Q: What does r2SCAN ΔSCF give for an O atom (neighbours In at 2.08 Å (which has 4 O), In at 2.18 Å (5 O), In at 2.28 Å (6 O), In at 2.33 Å (5 O); 2.65 Å from the defect) at an O vacancy (charge +2; the missing O was bonded to 3 In and 1 Ga; nearest metals In at 1.7 Å, Ga at 2.5 Å, In at 2.5 Å, In at 2.6 Å and Zn at 3.0 Å) in low-density amorphous InGaZnO₄ (5.53 g/cm³) (remark: not checked against measurements; a learned potential made the glass; includes a lasting rearrangement of the glass; without the cell's charged background, about 0.2 eV higher per unit of positive charge)?
A: The ΔBE(O 1s) relative to the O mean in the defect-free film is -0.10 eV.

Task: estimate the PBEsol ΔSCF on r2SCAN+rVV10 geometries result for an O atom (in C8H21HfO4; bonded to C and Hf; one of 3 alike) of reacted Hf(OEt)4 (turned into C8H21HfO4 (with H from the slab, on O)) on α-cristobalite SiO₂(101) slab with single (Q3) silanols at a coverage of 4.9 nm⁻² (adsorbed at a surface density of 0.61 × 10¹⁴ per cm²) (remark: not checked against measurements; other products may be lower).
Answer: core-level O 1s binding-energy shift (relative to O bonded to C and Hf in gaseous Hf(OEt)4) -0.48 eV